Computed values

According to LAK ΔSCF on r2SCAN geometries, an O atom (neighbours Ga at 1.82 Å (which has 4 O), Ga at 1.86 Å (4 O), Zn at 1.98 Å (5 O); 3.28 Å from the defect) at an O vacancy (charge 0; the missing O was bonded to 2 In and 2 Zn; nearest metals In at 1.4 Å, Zn at 2.0 Å, Zn at 2.0 Å, Zn at 3.3 Å and Ga at 3.3 Å) in amorphous InGaZnO4 quenched at 270 K/ps (remark: not checked against measurements; a learned potential made the glass; the structure isn't a minimum in HSE06; includes a lasting rearrangement of the glass) has a XPS chemical shift ΔE_b of the O 1s level relative to its mean in the defect-free film of 0.05 eV.